At the r²SCAN level, orthorhombic Y5Mg2Ni2 (space group Cmce, orthorhombic) shows a zz component of the Mg electric-field-gradient tensor in its principal axis system of -1.18 ×10²¹ V/m², a quadrupole asymmetry parameter for magnesium of 0.11, a size of the Mg NMR quadrupolar coupling C_Q of 5.68 MHz, a highest pure quadrupole resonance frequency of magnesium of 1.70 MHz, a zz component of the Ni electric-field-gradient tensor in its principal axis system of -2.26 ×10²¹ V/m² and a quadrupole asymmetry parameter for nickel of 0.38. According to r²SCAN, hexagonal Ca2AgAl3 (space group P6_3/mmc, hexagonal) has a d_NN(Ag–Al) of 2.81 angstrom and a d_NN(Ca–Al) of 3.27 angstrom. At the r2SCAN+rVV10 level, orthorhombic NdSb2 (space group Cmce, orthorhombic) shows a total DOS at the Fermi energy calculated with SOC of 0.22 per eV per atom. According to r2SCAN+rVV10, Rb2HoBiSe4 (space group P2/m) has an E_form of -1.48 eV atom⁻¹.